Computed values

crystal	case	theory	remark	⁷¹Ga quadrupole coupling constant (C_Q) [MHz]	quadrupole asymmetry parameter η
a-InGaZnO₄ (cooling rate 270 K/ps)	Ga atom (bonded to 4 O; 3.68 Å from the defect) at an O vacancy holding one H (charge +1; as H on metal; the missing O was bonded to 1 Ga and 3 Zn; nearest metals Ga at 1.8 Å, Zn at 2.1 Å, Zn at 2.3 Å, Zn at 2.8 Å and Zn at 2.9 Å)	r2SCAN meta-GGA	such values missed their lab check; a learned potential made the glass	-13.8	0.86